Computed values

formula; system; functional; remark; share of the named motion in the band [%]
α-cristobalite SiO2(101) with 4.9 single silanols per nm²; "band of the bend of OH bonded to Si (mixed with the bend of OH bonded to Hf and Si; Si-O stretch of OH bonded to Si; the 2nd highest in wavenumber of 3 such; one mode per cell) at the reacting site after the step O-H* + Hf(OMe)4 → O-Hf(OMe)3* + MeOH, 1.6 nm² cell"; r²SCAN+rVV10; the product may have lower forms; 29